Task: estimate the DFT (LDA) result for the (11-20) surface plane of CaAuAs (P6₃mc) (film thickness 8.8 Å).
Answer: IP 4.4 eV

Task: estimate the BEEF-vdW result for the (110) surface plane of Ca₂Ni₃O₈ (C2/m) (film thickness 10.0 Å).
Answer: IP 5.4 eV

Q: What does PBEsol+D3 give for the (010) surface plane of ordered In₀.₅Ga₀.₅P₀.₅Sb₀.₅ (Cm) (film thickness 6.3 Å)?
A: The IP is 4.9 eV.

Q: What does DFT-r2SCAN give for the (100) surface of Sc4GeO8 (C2/m) (10.1 Å film)?
A: The IP is 8.6 eV.

Task: estimate the DFT (LDA) result for the (100) surface plane of Zn₃SSeTe (Imm2) (film thickness 6.1 Å).
Answer: IP 5.5 eV

Task: estimate the PBE0@PBE result for the (11-20) surface plane of MgBeSe₂ (P3m1) (film thickness 11.6 Å).
Answer: IP 6.8 eV

Q: What does DFT-HSE06 give for the (010) surface of MnCO3 (P2/c) (14.3 Å film) (remark: not the ground state)?
A: The IP is 6.7 eV.

Q: What does DFT-r2SCAN give for the (101) surface plane of K₂OsO₂Cl₄ (I4/mmm) (film thickness 10.8 Å)?
A: The IP is 6.4 eV.

Q: What does BEEF-vdW give for the (100) surface plane of ordered Cd₀.₈Zn₀.₂S₀.₈Te₀.₂ (I-4m2) (film thickness 6.2 Å)?
A: The IP is 5.4 eV.

Q: What does DFT-PBEsol give for the (100) surface plane of GaAl₂P₂Sb (I-4m2) (film thickness 8.0 Å)?
A: The IP is 4.9 eV.

Task: estimate the N12-SX result for a 2D form of ZrBrCl (R3m) (thickness of 2 layers) (remark: doubtful).
Answer: IP 4.2 eV

Task: estimate the r2SCAN+rVV10 result for a 2D form of Ca₂MnI₆ (R-3) (thickness of 2 layers).
Answer: IP 6.5 eV

Task: estimate the DFT (LDA) result for the (110) surface plane of barium titanium oxide (C2/c) (film thickness 15.1 Å).
Answer: IP 5.2 eV

Task: estimate the PBEsol+D3(BJ)+SOC result for a sheet of Sr2SeBr2 (R-3m) (2 layers).
Answer: IP 6.6 eV

Task: estimate the BLYP result for the (100) surface plane of ordered Sr₀.₈Ca₀.₂S (I4/mmm) (film thickness 6.3 Å).
Answer: IP 3.5 eV

Q: What does HSE06@PBE give for the (100) surface plane of ordered GaP₀.₆As₀.₄ (C2) (film thickness 8.7 Å)?
A: The IP is 5.1 eV.